Calculated properties

We ran r2SCAN on an O vacancy near the interface of Al2O3 on Al0.25Ga0.75N(0001) (0.8 Å into the amorphous Al2O3 from interface 1, the Ga face, (0001), of Al0.25Ga0.75N against Al2O3) (remark: one site in one model; a nearby site is lower; a lower state of another sort isn't counted; a lower structure may be missing; the same calculation in HSE06 missed its lab check) and found that its E(+2/0) − E_V, with E_V of Al0.25Ga0.75N is 1.75 eV.

We ran HSE06 on an N vacancy in the near-interface region of Si3N4 on polar-face Al0.25Ga0.75N (3.4 Å into the amorphous Si3N4 from interface 1, the metal face, (0001), of Al0.25Ga0.75N against Si3N4, at a site bonded to 3 Si) (remark: one site in one model; includes a wider rearrangement of the stack; this method missed its lab check) and found that its E(+1/0) − E_V, with E_V of Al0.25Ga0.75N is 2.90 eV, its (+1/0) charge transition level below the CBM of Al0.25Ga0.75N is 0.82 eV, its +1/0 trap level above the valence band edge of amorphous Si3N4 is 2.30 eV, its E_CBM(a-Si3N4) − ε(+1/0) is 2.14 eV, its E(0/-1) − E_V, with E_V of Al0.25Ga0.75N is 2.97 eV and its (0/-1) charge transition level below the CBM of Al0.25Ga0.75N is 0.75 eV.

When a Ga dangling bond (backed by three N) with added H near the interface of SiO2 on the polar faces of Al0.25Ga0.75N (0.5 Å inside Al0.25Ga0.75N from interface 1, where its (0001) metal face meets SiO2) is calculated with HSE06 (remark: one site in one model; a metastable level; a lower structure may be missing; a nearby site is lower; a lower state of another sort isn't counted; this method missed its lab check), the E(+1/0) − E_V, with E_V of Al0.25Ga0.75N is 0.88 eV.